Computed values

- SiO2 on the polar faces of 4H-SiC (model 3), C dangling bond (backed by three Si) (charge -1; 0.8 Å into the 4H-SiC from the interface at the C face (000-1) of 4H-SiC; nearest its centre are C at 0.0 Å, Si at 1.8 Å and Si at 1.8 Å) in a stack: PBEsol on HSE06 geometries (remark: atoms' shifts narrowly missed their lab check; one small model of the interface) initial-state C 1s XPS shift produced by the defect at a single atomic site 0.0 Å from its center -1.84 eV, defect-induced Si 2p XPS binding energy shift in the initial-state approximation, averaged over 3 atoms located 1.8 Å from the center of the defect -0.90 eV, defect-induced C 1s BE shift without final-state effects (mean of 2 atoms 3.0 Å from the defect center, lower signed value of the 2 site types there) -0.60 eV, initial-state C 1s core-electron binding energy shift (ΔCEBE) induced by the defect on one atom lying 3.0 Å from its centre, the higher in value of 2 classes at that radius -0.54 eV, defect-induced C 1s XPS binding energy shift in the initial-state approximation, averaged over 6 atoms located 3.1 Å from the center of the defect -0.58 eV, defect-induced O 1s core-level binding energy shift (initial-state approximation, single atom at 3.2 Å from the defect centre, lower-valued of 2 groups there) -0.62 eV